Simulation summary

r²SCAN-D4//ωB97X-D3(BJ) predicts that the appearance of I⁺ from gaseous HfI2 under electron impact (co-products: HfI + 2 e⁻) (remark: not checked against measurements; includes a large, rough spin-orbit shift) has a thermochemical reaction threshold ΔE(0 K) of 14.34 eV.
CCSD(T)//ωB97X-D3(BJ) gives the gas-phase dissociative ionization e⁻ + SiHMe → SiH + CH3⁺ + 2 e⁻ (remark: not checked against measurements) a thermochemical reaction threshold ΔE(0 K) of 12.91 eV.
r²SCAN-D4//ωB97X-D3(BJ) gives the gas-phase ion-pair formation e⁻ + RhH(chd) → Rh(chd)⁺ + H⁻ + e⁻ (chd: 1,3-cyclohexadiene) (remark: not checked against measurements) a thermochemical reaction threshold ΔE(0 K) of 8.15 eV.
ωB97M-V//ωB97X-D3(BJ) predicts that the gas-phase dissociative electron attachment e⁻ + GeMeI2 → GeI2 + CH3⁻ (remark: not checked against measurements) has a thermochemical reaction threshold ΔE(0 K) of 1.37 eV.
ωB97M-V//ωB97X-D3(BJ) predicts that the gas-phase dissociative ionization e⁻ + SnCl3(NEt2) → SnCl2(NEt2)⁺ (as loosely held pieces) + Cl + 2 e⁻ (remark: not checked against measurements) has a thermochemical reaction threshold ΔE(0 K) of 9.33 eV.
B2GP-PLYP-D3(BJ)//ωB97X-D3(BJ) gives electron-impact dissociative attachment of CClBr2 gas forming CBr2 and Cl⁻ (remark: not checked against measurements) a thermochemical reaction threshold ΔE(0 K) of -0.53 eV.
r²SCAN-D4//ωB97X-D3(BJ) predicts that the gas-phase electron–CH2FCl collision process yielding the CH2F⁺ fragment ion, a neutral Cl atom and 2 free electrons has a thermochemical reaction threshold ΔE(0 K) of 12.73 eV.
ωB97M-V//ωB97X-D3(BJ) gives the gas-phase dissociative ionization e⁻ + SiH2(SH) → SiH(SH) + H⁺ + 2 e⁻ (remark: not checked against measurements) a thermochemical reaction threshold ΔE(0 K) of 15.61 eV.
CCSD(T)//ωB97X-D3(BJ) predicts that the appearance of Cl⁺ from gaseous GeClI2 under electron impact (co-products: GeI2 + 2 e⁻) (remark: not checked against measurements) has a thermochemical reaction threshold ΔE(0 K) of 15.06 eV.
CCSD(T)//ωB97X-D3(BJ) predicts that the gas-phase dissociative ionization e⁻ + SnH3(NMe2) → SnH3 + NMe2⁺ + 2 e⁻ (remark: not checked against measurements; a ground state's spin is unsure; the ion is taken intact, though it has a lower isomer) has a thermochemical reaction threshold ΔE(0 K) of 11.57 eV.
CCSD(T)//ωB97X-D3(BJ) gives the gas-phase dissociative ionization e⁻ + SiMeCl → SiMe + Cl⁺ + 2 e⁻ (remark: not checked against measurements) a thermochemical reaction threshold ΔE(0 K) of 17.40 eV.
CCSD(T)//ωB97X-D3(BJ) predicts that the gas-phase dissociative ionization e⁻ + CHF2CH2 → CHF2⁺ + CH2 + 2 e⁻ (parent molecule: 2,2-difluoroethyl radical) (remark: not checked against measurements) has a thermochemical reaction threshold ΔE(0 K) of 13.04 eV.
r²SCAN-D4//ωB97X-D3(BJ) gives the gas-phase ion-pair formation e⁻ + tBu-dad → (CH3)3CNCH⁺ + (CH3)3CNCH⁻ + e⁻ (parent molecule: 1,4-di-tert-butyl-1,4-diazabutadiene) (remark: not checked against measurements) a thermochemical reaction threshold ΔE(0 K) of 9.26 eV.
r²SCAN-D4//ωB97X-D3(BJ) gives the gas-phase electron–SiClBr2 collision process yielding the SiClBr⁺ fragment ion, a neutral Br atom and 2 free electrons (remark: not checked against measurements) a thermochemical reaction threshold ΔE(0 K) of 11.64 eV.
PBE0-D3(BJ)//ωB97X-D3(BJ) predicts that the gas-phase ion-pair formation e⁻ + VBr4 → VBr3⁺ + Br⁻ + e⁻ (remark: not checked against measurements) has a thermochemical reaction threshold ΔE(0 K) of 8.10 eV.
CCSD(T)//ωB97X-D3(BJ) predicts that the gas-phase dissociative ionization e⁻ + Nb(NEt2) → Nb + NEt2⁺ (rearranged) + 2 e⁻ (remark: not checked against measurements) has a thermochemical reaction threshold ΔE(0 K) of 8.66 eV.
B2GP-PLYP-D3(BJ)//ωB97X-D3(BJ) predicts that the gas-phase dissociative ionization e⁻ + AlH(nBu) → Al(nBu) + H⁺ + 2 e⁻ (remark: not checked against measurements) has a thermochemical reaction threshold ΔE(0 K) of 15.57 eV.
PBE0-D3(BJ)//ωB97X-D3(BJ) gives the gas-phase dissociative ionization e⁻ + SiH3(SMe) → SiH3⁺ + SMe + 2 e⁻ (remark: not checked against measurements) a thermochemical reaction threshold ΔE(0 K) of 11.69 eV.
PBE0-D3(BJ)//ωB97X-D3(BJ) predicts that the gas-phase dissociative ionization e⁻ + GeH2FCl → GeH2F⁺ + Cl + 2 e⁻ (remark: not checked against measurements) has a thermochemical reaction threshold ΔE(0 K) of 12.45 eV.
CCSD(T)//ωB97X-D3(BJ) predicts that dissociative electron attachment to gas-phase OsCl4 yielding OsCl3⁻ + Cl (remark: not checked against measurements; a ground state's spin is unsure) has a thermochemical reaction threshold ΔE(0 K) of -0.33 eV.
B2GP-PLYP-D3(BJ)//ωB97X-D3(BJ) predicts that the reaction GeCl(NH2)2(g) + e⁻ → GeCl(NH2)⁺(g) + NH2(g) + 2e⁻ (remark: not checked against measurements) has a thermochemical reaction threshold ΔE(0 K) of 10.89 eV.
r²SCAN-D4//ωB97X-D3(BJ) predicts that the gas-phase dissociative electron attachment e⁻ + SiMeI → SiMe + I⁻ (remark: not checked against measurements) has a thermochemical reaction threshold ΔE(0 K) of 0.07 eV.
B2GP-PLYP-D3(BJ)//ωB97X-D3(BJ) predicts that electron-impact dissociative attachment of GeH2(NH3) gas forming GeH(NH3) and H⁻ (remark: not checked against measurements) has a thermochemical reaction threshold ΔE(0 K) of 2.43 eV.
B2GP-PLYP-D3(BJ)//ωB97X-D3(BJ) gives the gas-phase dissociative ionization e⁻ + GaMeBr2 → GaMeBr⁺ + Br + 2 e⁻ (remark: not checked against measurements) a thermochemical reaction threshold ΔE(0 K) of 10.60 eV.